First-principles data

1. SiH4 adsorbed on Si-terminated Mo5Si3(110): r²SCAN+rVV10//rev-vdW-DF2 (remark: the same calculation in rev-vdW-DF2 missed its lab check on binding energies; some starts fell apart, so it may be short-lived) harmonic free energy of adsorption at 10 Pa (200 °C) -0.12 eV, harmonic free energy of adsorption at 10 Pa (300 °C) 0.11 eV, harmonic free energy of adsorption at 10 Pa (400 °C) 0.34 eV
2. NH3/NbSi2(10-12) (Si-terminated): RPBE//rev-vdW-DF2 (remark: the same calculation in rev-vdW-DF2 missed its lab check on binding energies) harmonic free energy of adsorption at 10 Pa (200 °C) 0.72 eV, harmonic free energy of adsorption at 10 Pa (300 °C) 0.95 eV, harmonic free energy of adsorption at 10 Pa (400 °C) 1.17 eV
3. CH3CN/CoSi2(111) (Si-terminated): r²SCAN+rVV10//rev-vdW-DF2 (remark: the same calculation in rev-vdW-DF2 missed its lab check on binding energies) harmonic free energy of adsorption at 10 Pa (200 °C) -0.21 eV, harmonic free energy of adsorption at 10 Pa (300 °C) 0.05 eV, harmonic free energy of adsorption at 10 Pa (400 °C) 0.31 eV
4. CH3 adsorbed on the Si-terminated (10-11) surface of hexagonal MoSi2: r²SCAN+rVV10//rev-vdW-DF2 (remark: the same calculation in rev-vdW-DF2 missed its lab check on binding energies) harmonic free energy of adsorption at 10 Pa (200 °C) -1.21 eV, harmonic free energy of adsorption at 10 Pa (300 °C) -0.98 eV, harmonic free energy of adsorption at 10 Pa (400 °C) -0.74 eV